[PBEsol] triclinic FeCs₄O₃ (P1̄), neutral cesium vacancy (site 4 of 4), 32 atoms per supercell: net magnetic moment of the simulation cell (spin only) = 15 μB, largest local magnetic moment (spin contribution) = 3.022 μB
[rVV10] monoclinic HBiSe₂O₆ (Cc), 2D form, 3 monolayers (remark: doubtful): IP = 4.87 eV
[PBEsol] ZrPdAs (P63/mmc), Ti substituting for Zr (site 1 of 2), 1 in 16 (remark: doubtful): net magnetic moment of the simulation cell (spin only) = 0.336 μB, largest local magnetic moment (spin contribution) = 0.221 μB
[HSE06] trigonal AlAgCo₂ (P3m1), (112̄0)-oriented surface, 5.4 Å thick film: N(E) within ~0.2 eV of EF = 0.270 states/eV per atom, electron spin polarization in an energy window around EF = 3.09 %, largest local magnetic moment (spin contribution) = 2.114 μB
[PBEsol] monoclinic Co₂La₃Ge₄ (C2/m), (010)-oriented surface, 4.2 Å thick film: vacuum work function = 3.02 eV
[r2SCAN] Rh3Cu7 (C2/m): calculated energy gap = 0.00 eV
[r2SCAN] monoclinic Cd₂MgSSe₂ (Cm), tellurium dopant on a selenium site (site 4 of 4), 1/12 substitution: calculated maximum bandgap in the neighbourhood of the Fermi energy = 1.676 eV, calculated HOMO-LUMO gap = 1.676 eV
[WC] monoclinic PbMgSSe (P2/m) (remark: doubtful: it includes the strain energy of another functional's geometry): ΔEf = -0.92 eV atom⁻¹
[MS0] In₂PdLa₃Mg₃, (101̄0) slab, ca. 13 Å thick, in the ordered crystal's own setting: vacuum work function = 3.00 eV
[EAM (force field)] Au6Cu7 (R-3m) (remark: without LO-TO splitting): highest Γ-point phonon frequency = 342 cm^-1
[r2SCAN] tetragonal ZnCoSrP (P4/nmm): N(E) within ~0.2 eV of EF = 0.438 states/eV per atom, electron spin polarization in an energy window around EF = 24.97 %, largest local magnetic moment (spin contribution) = 0.552 μB
[HISS] SrReF6 (Fm-3m): calculated energy gap = 5.25 eV
[rev-vdW-DF2] orthorhombic Mo₁₀WTi₃Ta₂ (Pmmm): N(E) within ~0.4 eV of EF = 0.832 states/eV per atom
[rVV10] trigonal Pb₂FeC₆N₆ (P3̄), 2D form, 2 monolayers: calculated direct band gap = 3.092 eV
[r²SCAN+rVV10+SOC] monoclinic Sn₅Cu₆Au (Pm), neutral copper vacancy (next to 2 Cu and 6 Sn), 24 atoms per supercell: N(E) within ~0.4 eV of EF = 0.365 states/eV per atom
[r²SCAN+D3(BJ)] monoclinic PdPtTe₄ (C2/m), (110)-oriented surface, 11.9 Å thick film: calculated energy gap = 0.00 eV
[r2SCAN] cubic CuScSr₂O₆ (Fm3̄m): cell length a = 7.845 Å, density = 5.225 g cm⁻³, average nearest-neighbor distance = 2.071 Å, mean interatomic distance between strontium and its 12 nearest neighbouring atoms = 2.775 Å
[r2SCAN] hcp barium, (101̄0)-oriented surface, 11.3 Å thick film: γ_surf = 0.34 J/m2
[PBEsol] tetragonal Sn₂Au₃RuEr₂ (P4̄m2): density = 13.24 g cm⁻³, average nearest-neighbor distance = 2.903 Å, mean interatomic distance between gold and its 8 nearest neighbouring atoms = 2.993 Å, mean interatomic distance between ruthenium and its 8 nearest neighbouring atoms = 2.913 Å
[LDA] orthorhombic Ni₃Y₂ (Cmce), (110)-oriented surface, 6.6 Å thick film (remark: doubtful: it includes the strain energy of another functional's geometry): γ_surf = 1.81 J/m2
[PBEsol] Cs2NaLi2Br5 (C2/m): ΔEf = -1.77 eV atom⁻¹
[HSE06] monoclinic TlKS (P2₁/m): ΔEf = -0.79 eV atom⁻¹
[HSE06] cubic InKCs₂Cl₆ (Fm3̄m), (110)-oriented surface, 7.7 Å thick film: average nearest-neighbor distance = 2.766 Å, distance between the top and bottom atomic planes of the slab = 6.750 Å, closest atom–atom distance = 2.452 Å
[PBEsol] monoclinic AgCuSc₂O₄ (C2/m): mean atomic volume = 13.0 Å3/atom
[HSE06+D3] monoclinic PtHf₂Se₄TeS (Cm) (remark: doubtful: the cell and its end members may not have kept one structure): ΔE_mix vs. Cm Hf₂PtSe₄Te₂ and Cm Hf₂PtSe₄S₂ = -21.55 meV atom⁻¹
[r²SCAN+D3(BJ)] tetragonal ScSbTe (I4/mmm), (100)-oriented surface, 6.2 Å thick film: vacuum work function = 4.76 eV
[r2SCAN] ThCr2Si2-type Co₂SrSi₂, (100)-oriented surface, 7.8 Å thick film: average nearest-neighbor distance = 2.338 Å, distance between the top and bottom atomic planes of the slab = 6.087 Å, closest atom–atom distance = 2.113 Å
[r2SCAN] monoclinic barium orthotitanate, rubidium dopant on a barium site (6-fold site), 1/8 substitution: net magnetic moment of the simulation cell (spin only) = 1 μB, largest local magnetic moment (spin contribution) = 0.468 μB
[HSE06] BaNiO3 (P63mc), Cr substituting for Ni, 1 in 6: calculated HOMO-LUMO gap = 2.708 eV, net magnetic moment of the simulation cell (spin only) = 2 μB, largest local magnetic moment (spin contribution) = 1.712 μB
[LDA] Fe3Al2Si (P63/mmc), (10-10) surface, 4.1 Å film (remark: doubtful: it includes the strain energy of another functional's geometry): γ_surf = 2.60 J/m2
[PBEsol] triclinic VIn₂ZnO₆ (P1), neutral vanadium on the indium site (site 1 of 2), 30-atom host supercell, chemical potentials taken from the elemental phases: E_form = -1.58 eV
[r²SCAN-L] monoclinic ZnHgBe₂S₄ (Cm), (010)-oriented surface, 9.2 Å thick film: E_vac − E_CBM = 3.60 eV